First-principles data

TPSS predicts that MgNbRh₂ (space group Fm3̄m, No. 225) has a density of states within about 0.2 eV of the Fermi energy of 0.817 states/eV per atom and an average vF of 2.752 10⁵ m/s.

HSE06 predicts that BaRu₂SiP (space group I4mm, No. 107) has a formation enthalpy of -0.93 eV atom⁻¹.

r²SCAN+D3(BJ) gives ZrTeSe₄ (space group C2/m, No. 12) ((100) plane strained biaxially by +3%) a mean atomic volume of 27.7 Å^3/atom.

MACE-MPA-0 (machine-learned potential) predicts that Ir₂Co₃Rh (space group Pmm2, No. 25) has an isotropic shear modulus μ (Hill approximation) of 132.8 GPa, an E_Hill of 340.2 GPa, a νH of 0.281, a polycrystalline longitudinal sound velocity of 5.532 km s⁻¹, a shear sound speed (polycrystalline) of 3.055 km s⁻¹ and a Debye temperature ΘD from the average sound velocity of 432.0 K.

r2SCAN gives BaSrSbI (space group R3m) a Debye temperature ΘD from the average sound velocity of 160.5 K.

PET-OMat-S (machine-learned potential) gives Ti2ZnGa (space group P4/mmm) (+1.2% biaxial strain in the (001) plane) a strain energy per atom of 0.760 meV atom⁻¹ and an average in-plane normal stress (+ tensile, − compressive) of 0.745 GPa.

HSE06 predicts that TiP (space group Fm3̄m, No. 225) has a density of states within about 0.2 eV of the Fermi energy of 0.465 states/eV per atom and an average vF of 7.391 10⁵ m/s.

MACE-MPA-0 (machine-learned potential) gives Ti₂Ru₂CoCuAl₂ (space group P4̄m2, No. 115) (ordered, space group P4̄m2, 67% unlike pairs) a mean atomic volume of 13.7 Å^3/atom.